First-principles data

cubic Co1 Ga1 Mn1 Ti1 (F-43m), neutral Ga on the Ti site, 32-atom cell, chemical potentials of the pure elements; PET-OMat-S (machine-learned potential); formation enthalpy 0.79 eV
monoclinic B1 Ca1 Ir1 (C2/m); PBEsol; electronic DOS in a window of about ±0.4 eV centered on the Fermi energy 0.288 states/eV per atom; shear modulus (VRH average) 24.39 GPa; aggregate Young's modulus Y (VRH) 67.82 GPa; Poisson's ratio (Voigt–Reuss–Hill average) 0.390; polycrystalline longitudinal elastic wave velocity v_l 4.213 km s⁻¹; speed of sound (shear waves, polycrystal) 1.787 km s⁻¹